Sr5Ge2As (space group I4/mcm) was studied in r2SCAN, where its cell volume per atom equals 31.9 A^3/atom.
Within r2SCAN, La2Pd2AsPO2 (space group P4mm) is found to have an rms vibrational amplitude of lanthanum in the c direction at 298 K of 0.081 Å, an rms vibrational amplitude of lanthanum in a direction perpendicular to c at 298 K of 0.075 Å, an rms vibrational amplitude of palladium in the c direction at 298 K of 0.115 Å, an rms vibrational amplitude of palladium in a direction perpendicular to c at 298 K of 0.092 Å, an rms vibrational amplitude of arsenic in the c direction at 298 K of 0.101 Å and an rms vibrational amplitude of arsenic in a direction perpendicular to c at 298 K of 0.090 Å.
Within r2SCAN, Hf2CuAuGa2 (space group P3m1) is found to have a main component V_zz of the EFG tensor at Au of 1.83 ×10²¹ V/m² and an asymmetry parameter of the electric field gradient at Au of 0.00.
Within r2SCAN with HSE06's shift, amorphous As8Sb8Te84 is found to have a computed optical gap E_opt from Tauc extrapolation of 0.619 eV.
Within r2SCAN+U, EuB2O4 (space group Pbcn) is found to have a T_C of 4.0 K, a magnetic transition temperature (MFA) of 7.0 K, a Weiss temperature of 7.0 K, a bandwidth of the spin-wave dispersion of 1.0 meV, a spin-wave exchange stiffness D of 0.93 meV Å² and an exchange stiffness coefficient of 0.03 pJ/m.
Sm(OH)2Cl (space group Pnma) (at a temperature of 300 K) was studied in r2SCAN, where its a-axis lattice thermal conductivity equals 1.8 W/m·K and its lattice thermal conductivity along [010] equals 7.8 W/m·K.
Within r2SCAN, Ta2Ru3Sn (space group Pmmm) is found to have a cell volume per atom of 16.0 A^3/atom.
Sr8Pt2In (space group C2/m) was studied in r2SCAN, where its main component V_zz of the EFG tensor at Pt equals -4.05 ×10²¹ V/m² and its asymmetry parameter of the electric field gradient at Pt equals 0.99.
A Si vacancy (V(Si)) in Ag10Si3S11 (space group P-1) was studied in HSE06, where its (2−/0) level relative to the valence band maximum equals 0.94 eV, its (2−/0) level's depth below the conduction band minimum equals 1.07 eV, its (3−/2−) level relative to the valence band maximum equals 1.24 eV and its (3−/2−) level's depth below the conduction band minimum equals 0.77 eV.
Within r2SCAN, PtAuSbO6 (space group C2/c) is found to have a Pugh's ratio B/G of 2.10, a longitudinal sound velocity of 4.69 km/s, a shear-wave speed c_s of 2.53 km/s, an average elastic wave velocity v_m of 2.83 km/s, a characteristic Debye temperature Θ of 363 K and a minimum lattice thermal conductivity κ_min of 1.0 W/m·K.
Within r2SCAN, Ba3Si6O9N4 (space group P3) is found to have a Kurtz–Perry effective second-harmonic generation coefficient d_KP of 0.33 pm/V, a largest nonlinear optical coefficient d with fundamental and second harmonic polarised in the same direction of 0.48 pm/V and a Miller's delta of 0.034 pm/V.
Within r2SCAN with HSE06 band edges, a substitutional Nb impurity at the Hf site (Nb(Hf)) in HfSnSi2O7 (space group C2) is found to have a zero-phonon line energy E_ZPL for capture of a hole by the defect with charge 0 of 2.27 eV, a Franck–Condon shift for hole capture at charge 0 of 1.15 eV, a mean energy of the phonons coupled to hole capture by a centre of charge 0 of 76 meV, a classical NMP hole-capture barrier (initial charge state 0) of 0.27 eV, a luminescence band maximum for radiative capture of a hole by the defect with charge 0 of 1.12 eV and a luminescence band width at 300 K for capture of a hole by the defect with charge 0 of 0.73 eV.
Li2PaSnSe4 (space group P2/m) was studied in r2SCAN, where its E_coh equals 4.11 eV atom⁻¹ and its ρ equals 5.72 g/cm³.
Within r2SCAN, the 197Au Mössbauer spectrum of Ba4RhAu (space group P21/c) is found to have an electric quadrupole splitting at the gold nucleus of 1.41 mm/s, a main component V_zz of the EFG tensor at Au of 11.9 ×10²¹ V/m² and an asymmetry parameter of the electric field gradient at Au of 0.87.
Within r2SCAN+rVV10 and r2SCAN, La4N2S3 (space group C2/m) is found to have a hole polaron effective mass of 3.0 m_e.
Cr3Ni4Rh4 (space group Immm) was studied in r2SCAN, where its net magnetic moment μ equals 0.21 μB/atom.
PbO (space group Pnma) was studied in r2SCAN + SOC, where its σ_a/τ (undoped, 900 K) equals 4.1e-05 ×10¹⁸ per Ω m s, its intrinsic b-axis conductivity per unit relaxation time (σ_b/τ) at T = 900 K equals 5.4e-05 ×10¹⁸ per Ω m s and its ratio of c-axis electrical conductivity to relaxation time at 900 K without doping equals 6.4e-05 ×10¹⁸ per Ω m s.
Within r2SCAN, Mg3MnPd4 (space group P4/mmm) is found to have a C66 of 52.6 GPa.
P-type conduction in Cu2CdSiS4 (space group I-42m) was studied in HSE06 + SOC, where its (PF/τ)_max (300 K) equals 24 ×10¹⁰ W/(m K² s), its (PF/τ)_max (600 K) equals 68 ×10¹⁰ W/(m K² s) and its (PF/τ)_max (900 K) equals 95 ×10¹⁰ W/(m K² s).
V2RuPt (space group C2/m) was studied in r2SCAN + SOC, where its MAE density equals 0.065 MJ/m³ and its E_MAE equals 0.011 meV per magnetic atom.
Within r2SCAN, Ni7Ge4 (space group Imm2) is found to have a lowest plasmon frequency of 19.38 eV.
Ba2YbTaO6 (space group R-3) was studied in HSE06, where its computed lowest direct bandgap equals 5.03 eV.
NaSrZnF6 (space group P312) was studied in HSE06, where its size of the largest magnetic moment inside any zinc atomic sphere equals 0.31 μ_B and its size of the largest magnetic moment inside any fluorine atomic sphere equals 0.12 μ_B.
AgCuGa2O4 (space group P-6m2) was studied in r2SCAN + SOC (remark: The undoped crystal's own electrons and holes change the coefficient by 10 μV/K or more up to 10¹⁹ per cm³ at 600 K and up to 10²⁰ at 900 K, and the second set's often at heavier doping and lower temperature too. Those values, of which some even have their sign reversed, hang on the gap, and on giving electrons and holes the same relaxation time. r2SCAN usually makes a gap too narrow. HSE06 gives these bands a gap of 1.64 eV), where its intrinsic carrier concentration at 300 K equals 7.6e+14 cm⁻³.